DFT (PBEsol) gives Mg2MnSe3 in C2/m, No. 12 (+2% biaxial (100) strain at constant perpendicular cell length) a directional harmonic mean hole mass ⟨1/mh*⟩⁻¹ of 0.507 m0, a largest local magnetic moment (spin contribution) of 4.242 μB, a strain-induced change in total energy of 7.577 meV atom⁻¹ and an avg. in-plane stress (+ = tension) of 2.991 GPa.